Computed values

Al2B2N3Sb (Amm2) | GGA-PBE | cell volume per atom: 14.6 Å³/atom
Sb2S3 (antimony(III) sulfide), two-dimensional structure, -1% biaxial strain in its plane | HSE | calculated band-gap energy: 1.15 eV
Li2Bi2Se3S (Imm2) | GGA-PBE | formation energy: -0.70 eV/atom
Cu3In (P-3m1), at 4 GPa | DFT-LDA (remark: doubtful) | near-Fermi-level density of states (DOS, window half-width ≈ 0.2 eV): 0.300 states/eV per atom
HfZr3O8 (P-42m), -3% biaxial strain in the (110) plane | GGA-PBE | average electron effective mass: 1.28 m0
calcium iron cobalt oxide (Ca3FeCoO6) (R-3c) | PBE+U | a: 9.308 Å | c: 10.60 Å
Ge2Si3 (C2/m), on the lattice of Sn2Si3 | DFT-LDA (remark: doubtful: the gap is so narrow that the bands may be crossed or inverted) | calculated band-gap energy: 0.05 eV
titanium niobium nitride (Ti3Nb2N5) (R-3m), -3.6% biaxial strain in the (10-10) plane | GGA-PBE | a: 3.085 Å | c: 36.40 Å | calculated density: 6.873 g cm⁻³ | average nearest-neighbor distance: 2.105 Å | d_min(Nb–first shell): 2.158 Å | longest Nb–neighbour distance in the first coordination sphere: 2.189 Å
rutile zinc difluoride (P42/mnm), +2.4% biaxial strain in the (001) plane, other dimensions held | DFT-LDA (remark: doubtful) | hole eff. mass (directional harmonic avg.): 1.660 m0
magnesium cadmium zinc oxide (Mg3CdZn2O6) (Cm), +2.4% biaxial strain in the (001) plane, other dimensions held | HSE06@PBE | calculated direct band gap: 3.044 eV
GaVAs2I2 (Cm), on the lattice of AlVAs2I2 | vdW-DF-cx | calculated band-gap energy: 0.00 eV
MoSi4C5 (P3m1), +0.8% uniaxial strain along [11-20] | GGA-PBEsol | a: 3.094 Å | c: 13.08 Å | calculated density: 4.088 g cm⁻³ | average nearest-neighbor distance: 1.901 Å | d_min(C–first shell): 1.886 Å | longest C–neighbour distance in the first coordination sphere: 2.089 Å